- ZrRuSi (P-62m), -2% biaxial strain in the (0001) plane: GGA-PBE calculated band gap 0.0 eV; vs measured: unstrained ZrRuSi (Fe2P type, P-62m): band gap 0 eV (a metal, no gap)
- AsGaIn₂P₂ (I-4m2): GGA-PBEsol shear modulus (Hill average) 34.24 GPa, Young's modulus (Hill average) 87.83 GPa, elastic constant C11 120.0 GPa, elastic constant C12 29.22 GPa, elastic constant C13 52.14 GPa